Simulation summary

| Crystal | Space group | Functional | Remark | Energy relative to the fcc structure [meV/atom] |
|---|---|---|---|---|
| Xe | P63/mmc | HISS+SOC | doubtful: it includes the strain energy of another functional's geometry | 0.24 |